B2GP-PLYP-D3(BJ)//ωB97X-D3(BJ) predicts that the gas-phase dissociation GaMe2(NHtBu) → GaMe2 + NHtBu (remark: not checked against measurements) has a D_0 of 3.76 eV.
LAK on r2SCAN geometries predicts that an O vacancy holding one H (charge 0; as H on metal; the missing O was bonded to 1 In and 3 Ga; nearest metals Ga at 2.1 Å, In at 2.1 Å, Ga at 2.3 Å, Ga at 2.4 Å and Ga at 3.3 Å) in amorphous indium-gallium oxide (1:2 In:Ga) (remark: not checked against measurements; a learned potential made the glass; this form is never the stable one in HSE06) has a standard deviation of the full EPR spectrum due to In, Ga and H hyperfine splittings of 740.8 mT, a root-mean-square width of the entire electron spin resonance spectrum arising from indium, gallium and hydrogen hyperfine interactions (neglecting the nucleus that broadens it most) of 30.1 mT and a PR_spin (fraction of cell, ≈180 atoms) of 0.027.
HSE predicts that a complex of an O-site vacancy and B at the Si position (V_O–B_Si) in low quartz (silica) (charge 0, spin 1/2, about C1 symmetry, nucleus: B with 3 O at 1.36 to 1.37 Å, part of the defect, 3.6 Å from the atom with the most spin) (remark: in a test radical the isotropic part was over 25% off the all-electron value) has a smallest-magnitude principal value of the ¹¹B hyperfine tensor of 1.02 MHz, an intermediate-magnitude principal value of A(¹¹B) of -1.53 MHz, a boron-11 HFC principal value (largest in magnitude) of -1.60 MHz and a core spin-polarisation contribution to the ¹¹B Fermi contact term of 0.16 MHz.
transition-state theory on r2SCAN+rVV10 predicts that the reaction RuCp2 → C10H9Ru* + H* (by C-H scission; RuCp2 = bis(cyclopentadienyl)ruthenium) on Cu(111) (clean surface) (0.88 nm² slab cell, gas phase at 10 Pa) (remark: this method missed its lab check on sticking probabilities; assumes that the H is carried off) has a log₁₀ of the net reaction rate per surface site (s⁻¹) at 150 °C, side reactions ignored of -1.4, a log₁₀ of the net reaction rate per surface site (s⁻¹) at 250 °C, side reactions ignored of -1.1, a log₁₀ of the net reaction rate per surface site (s⁻¹) at 350 °C, side reactions ignored of -0.9 and a log₁₀ of the net reaction rate per surface site (s⁻¹) at 450 °C, side reactions ignored of -0.6.
PBEsol ΔSCF on r2SCAN geometries gives Ti on Hf's site next to interstitial O in monoclinic HfO2 [P21/c] (charge 0, on the O site with 3 Hf at 2.04 to 2.14 Å, atom: O with 1 O at 1.49 Å and 2 Hf at 2.16 to 2.17 Å, part of the defect) (remark: such values missed their lab check) an O 1s core-level shift with respect to the site-averaged pristine bulk value of 1.78 eV.
r²SCAN gives an O atom (bonded to 2 In and 1 Ga; 2.72 Å from the defect) at an O vacancy (charge +2; the missing O was bonded to 1 In and 2 Ga; nearest metals Ga at 2.1 Å, In at 2.4 Å, Ga at 2.5 Å, Ga at 3.2 Å and Ga at 3.4 Å) in a-InGaZnO (In:Ga:Zn = 1:2:1) (remark: not checked against measurements; a learned potential made the glass; without the cell's charged background, about 0.2 eV higher per unit of positive charge; with the core hole its sign may differ) an initial-state O 1s binding energy relative to the average for oxygen in the defect-free film of -0.04 eV and a change in the atom's initial-state O 1s binding energy on introducing the defect of 0.51 eV.
HSE predicts that O-site H (H_O) in an amorphous InGaZnO4 model cooled at 270 K/ps (remark: a learned potential made the glass; not checked against measurements) has a site-to-site standard deviation of the H incorporation energy into the vacancy from H2 gas, per H, q = 0 (empty) and q = +1 (filled), EF at the CBM of 0.30 eV and a site-to-site standard deviation of the H incorporation energy into the vacancy from H2 gas, per H, q = +2 (empty) and q = +1 (filled), EF at the CBM of 0.50 eV.
r2SCAN+rVV10 predicts that W adatom on freestanding 1H-MoS2 (monolayer) with one Mo atom substituted by Nb (at the relaxed adatom position) has a Bader charge of W of 0.90 e, a Hirshfeld magnetic moment of W of 3.30 μ_B, a net spin magnetization of 5 μ_B, a nearest-neighbor W–S distance of 2.29 Å and a nearest-neighbor W–Nb distance of 2.92 Å.
transition-state theory on r2SCAN+rVV10 predicts that the reaction [C6H5N]H* + HfCl4 → [C6H5N]HfCl3* + HCl at a full inhibitor layer of aniline (bound by aniline + OH* → C6H6N* + H2O; 3.6 per nm²) on wurtzite CoO(0001) with 5.7 bridging OH per nm² (a model of native cobalt oxide) (1.40 nm² slab cell, gas phase at 10 Pa) (remark: not checked against measurements; from a constrained structure, not a true saddle; the products lie above the transition state; with estimated vibrations) has a log10 of the frequency factor for reaction of the adsorbed molecule in s⁻¹ at 250 °C of 13.1 and a log10(k/s⁻¹) from the adsorbed state at 250 °C of -20.8.
HSE06 on r2SCAN geometries predicts that an O atom (bonded to 3 In; 3.83 Å from the defect) at interstitial H (charge -1; as a hydroxyl; nearest metals Ga at 2.4 Å, In at 2.8 Å, In at 3.0 Å, In at 3.1 Å and In at 3.1 Å) in a-InGaZnO (In:Ga:Zn = 10:1:1) (remark: such values missed their lab check; a learned potential made the glass; metals trap two of the electrons, and in HSE06 such forms are almost never as stable as charge +1; includes a lasting rearrangement of the glass) has a C_Q (e²qQ/h) of ¹⁷O of 5.59 MHz.
optB88-vdW//rev-vdW-DF2 predicts that the reaction Ni(CO)4* → Ni(CO)3* + CO* on Ni/Si-terminated NiSi(111) precovered with 5.2 Si per nm² (1.16 nm² cell) (remark: the same calculation in rev-vdW-DF2 missed its lab check on clean surfaces' barriers; the surface itself rearranges; an adsorbed state may be short-lived; the barrier may be far too high, as the top wasn't joined to the reactant; no saddle, as the path falls straight to the products) has an Ea along the proposed path (from the adsorbed reactant) of 0.18 eV.
scalar-relativistic r2SCAN gives the isolated neutral N–Cl diatomic system (zero of energy at infinitely separated atoms, lowest electronic state obtained) (remark: not checked against measurements) an interatomic potential at 0.8 Å of 68.40 eV, an interatomic potential at 0.9 Å of 36.54 eV, an interatomic potential at 1 Å of 18.29 eV, an interatomic potential at 1.1 Å of 8.012 eV, an interatomic potential at 1.2 Å of 2.337 eV and an interatomic potential at 1.3 Å of -0.706 eV.
LC-ωPBE-D3(BJ)/SMD//B3LYP-D4 predicts that the aqueous cleavage of the Si-O bond of SiF3-OSO2OH (a cluster model of SiO2 in sulfuric acid) by water (helped by H3PO4) (with 3 extra explicit water molecules and 1 M etchant, via an associative route) (remark: this method missed its lab check) has a ΔG_TS4 relative to the sum of the isolated reactants (Si-O scission, T = 25 °C) of -40.8 kJ/mol and a G(product complex) − G(separated reactants) at 25 °C of -54.7 kJ/mol.
GGA-PBEsol predicts that the bcc-Fe Σ17(334) STGB ([1-10] tilt axis) (remark: the same calculation in r2SCAN missed its lab check; the boundary has opposed moments) has a grain boundary energy of 1.828 J/m^2.
rev-vdW-DF2 gives the elementary step cyclo[C(CHCH3)CHCHCHCH]* + O* -> cyclo[C(CHCH2)CHCHCHCH]* + OH* on the Ru(10-11) surface (remark: not checked against measurements) a ΔrE for separately adsorbed species of 0.16 eV.
r2SCAN + harmonic transition-state theory predicts that a Si dangling bond (backed by three Si) near the interface of SiO2 on Si0.75Ge0.25(001) strained to Si (0.8 Å into the Si0.75Ge0.25 from interface 2, total charge 0, reaction: Si• + NH3 → Si-NH2 + H) (remark: one path at one site in one model; the bonds that change differ from those named; the released atom ends up bonded, not free; the products have a lower arrangement; only H's modes are counted; no tunnelling; not checked against measurements) has a kr,H/kr,D at 125 °C of 2.2 and a kr,H/kr,D at 400 °C of 1.7.
r2SCAN+rVV10 gives RuCp2 adsorbed on hydroxylated rutile SnO2(110), with 4.7 terminal OH and 4.7 bridging OH per nm² (coverage 0.78 per nm², intact) (remark: the gap nearly closes, so it's sensitive to the cell and method) a nearest nonbonded approach of adsorbate H to surface Sn of 3.23 Å.
ωB97M-V//ωB97X-D3(BJ) gives the gas-phase dissociative ionization e⁻ + SiF3(dmae) → SiF3 + dmae⁺ (rearranged) + 2 e⁻ (dmae: 2-dimethylaminoethoxo) (remark: not checked against measurements) a thermochemical threshold Eth(0 K) of 10.49 eV.
ωB97M-V without VV10//ωB97X-D3(BJ) predicts that gaseous SnMe2(tBu) (name: (tert-butyl)dimethyltin) has a dipole moment of 0.28 D.
ωB97M-V/SMD//B3LYP-D4 predicts that the rupture of the Si–N linkage upon HF2⁻ attack on Si(NH2)3–NH2 (a molecular model of silicon nitride) in aqueous media (with 3 extra explicit water molecules and 1 M etchant, via an associative route) (remark: this method missed its lab check; the change with temperature is unreliable; ωB97M-V's Si-N barriers are far below those from measured etch rates) has a Gibbs free energy barrier at 80 °C (largest rise from the reactants or any preceding minimum) of 42.3 kJ/mol and a lg(k/s⁻¹) per bond from Eyring theory at 80 °C and c(etchant) = 1 mol/L of 6.6.
r2SCAN-D4//ωB97X-D3(BJ) predicts that the unimolecular gas-phase decomposition of Mn(OH) to Mn + OH (remark: not checked against measurements) has a D_0 of 3.80 eV.
PBEsol ΔSCF on r2SCAN+rVV10 geometries predicts that a Si atom (in C8H21N2Si; bonded to H and 2 N, and to Si of the surface) of reacted SiH2(NHtBu)2 (split into C8H21N2Si (on Si and Ti) and H (on Si)) on pristine C54 TiSi2(001) (adsorbed at an areal density of 0.64/nm²) (remark: not checked against measurements; the thin slab distorts; the surface is metastable, as it has a lower form; other products may be lower) has a core-level Si 2p3/2 binding-energy shift (relative to Si bonded to 2 H and 2 N in gaseous SiH2(NHtBu)2, after adding the adsorbate-free surface's work function) of -1.21 eV.
HSE06 on r2SCAN geometries predicts that an O atom (bonded to 3 Ga; 3.03 Å from the defect) at an O vacancy holding one H (charge +1; as H on metal; the missing O was bonded to 1 In and 2 Ga; nearest metals Ga at 1.8 Å, Ga at 2.2 Å, In at 2.5 Å, Ga at 2.8 Å and In at 3.6 Å) in amorphous In-Ga oxide (In:Ga = 1:1) (remark: such values missed their lab check; a learned potential made the glass) has a C_Q (e²qQ/h) of ¹⁷O of 4.14 MHz.
r2SCAN+rVV10 predicts that a freestanding (011)-oriented Hf0.5Zr0.5O2 thin film 8 cation layers thick, cut from the ferroelectric orthorhombic Pca2_1 phase (polar axis c, Hf and Zr in alternate planes, with 1 × (O replaced by N on the positive face and O replaced by F on the negative face) per 37 Å² cell) (remark: not checked against measurements) has an average cation Bader charge in cation layer 7 (counted from the positive polar surface) of 2.69 e and an average cation Bader charge in cation layer 8 (counted from the positive polar surface) of 2.62 e.